First-principles data

When adsorbed atomic F on the (111) surface of Co [Fm-3m] (unreconstructed, with the B step (close-packed, with a triangular microfacet), on the vicinal (332) surface with terraces 11.3 Å wide, one F per 7.3 Å of step, with F in the terrace's middle, in an hcp hollow, bonded to 3 Co of the terrace) is calculated with r2SCAN+rVV10 on rescaled PBEsol geometries, the local magnetic moment on F is 0.1 μ_B.